1. ScRhP (space group #62): r2SCAN C44 104 GPa, C55 101 GPa, C66 106 GPa
2. Ti2VRh9 (space group P4/mmm): r2SCAN C11 401 GPa, C12 192 GPa, C13 190 GPa, C33 400 GPa, C44 190 GPa, C66 193 GPa
3. LaAuBi2 (space group P4/nmm): r2SCAN+rVV10 C11 99.4 GPa, C12 44.7 GPa, C13 57.4 GPa, C33 79.6 GPa, C44 25.9 GPa, C66 33.4 GPa
4. Cs₂PdF₆ (space group #225): r2SCAN C11 27.0 GPa, C12 12.8 GPa, C44 7.4 GPa